DFT results

r2SCAN+rVV10 gives the reaction Hf-O-H* + InMe3 → Hf-O-InMe2* + CH4 (next cycle's ligand exchange; following O-H* + HfCl4 → O-HfCl3* + HCl and then O-HfCl3* + H2O → O-HfCl2(OH)* + HCl and then O-HfCl2(OH)* + H2O → O-HfCl(OH)2* + HCl and then O-HfCl(OH)2* + H2O → O-Hf(OH)3* + HCl; the grafted Hf is bonded to one O and one OH of the surface) on hydroxylated (101) surface of α-cristobalite SiO2, 4.9 OH nm⁻², all single silanols (cell cross-section 1.63 nm² parallel to the surface) (remark: this method missed its lab check on barriers) an energy barrier measured from the adsorbed state of 0.63 eV, a relative energy of the transition state (zero = separated reactants) of -0.32 eV, an Ea,rev (from adsorbed products) of 1.40 eV and a max(Ej − Ei) over all states i and later states j of the reaction path, including the desorbed state of 0.63 eV.
r2SCAN+rVV10 predicts that the reaction GaCH3* → Ga* + CH3* (decomposition of an adsorbed fragment; the group's CH3 moves to a surface Si atom that is two bonds from its site) bridging the two atoms of one dimer (Si and Si) on otherwise bare Si(001)-(2×1) (cell cross-section 2.36 nm² parallel to the surface) (remark: this method missed its lab check on barriers; the surface rearranged as it relaxed) has an activation barrier from the start of the path of 0.94 eV and an activation energy of the reverse reaction of 1.98 eV.